Computed values

Crystal & Symmetry & Method & Remark & Transverse speed of sound in a polycrystal [km/s] & Elastic Debye temperature [K] \\
\hline
Sc6LiCd2Ga3 & Immm & PET-OMAD-S (machine-learned potential) & - & 2.700 & 333.8 \\
Hf3O8Si & Immm & DFT-PBEsol & - & 3.555 & 528.8 \\
Br3ClSr4Te2 & Cm & PET-OMat-S+D3(BJ) (machine-learned potential) & - & 1.659 & 170.7 \\
AlGa2Li3O6 & C2/m & DFT-r2SCAN & - & 4.535 & 732.0 \\
NbTe3Se8 & C2/m & rVV10 & - & 1.749 & 192.5 \\
CGe3Si6 & Cm & GFN1-xTB (tight binding) & - & 3.540 & 430.4 \\
KSSeY & C2/m & PET-OMat-S (machine-learned potential) & - & 2.472 & 268.8 \\
Mg8NiRh3 & C2/m & SevenNet-l3i5 (machine-learned potential) & - & 2.424 & 314.4 \\
CaNi4S4O4 & C2/m & DFT-r2SCAN & - & 2.849 & 400.6 \\
Fe2Pd2ScZr3 & I4mm & PET-OMat-S (machine-learned potential) & doubtful: it relaxed to a cell whose proportions differ from the given one's by over 8% & 2.149 & 279.6 \\
Ag2PbSnS2Se2 & C2 & DFT-PBEsol & - & 1.290 & 148.4 \\
AlAs2Ga2P & I-4m2 & DFT-PBEsol & - & 3.183 & 376.5 \\
AlAuO2 & Pna21 & DFT-PBEsol & - & 1.855 & 260.3 \\
Rh9Ta2Zr & P-3m1 & PET-OMat-S (machine-learned potential) & - & 3.289 & 441.8 \\
CoNiSi3V & I212121 & DFT-HSE06 & - & 4.306 & 610.4 \\
Al9Sc2Zr & P-3m1 & DFT-PBEsol & - & 4.591 & 588.3 \\